Calculated properties

Calculations on Ga13Sn3 [Amm2] with r2SCAN yield an occupation n_5p per Sn atom of 2.2 and a mean energy of the filled tin 5p states measured from the Fermi level of -3.29 eV.

Calculations on Mg4NiBi2 [I4/mcm] with r2SCAN yield a reflectance (λ = 450 nm) of 58 %, a reflectance (λ = 550 nm) of 62 %, a reflectance (λ = 633 nm) of 67 % and a reflectance (λ = 650 nm) of 67 %.